Computed values

Crystal  Symmetry  Functional  Calculated E_gap [eV]
scandium aluminum gallium nitride (Sc2AlGaN4)  Pm  r2SCAN meta-GGA  3.14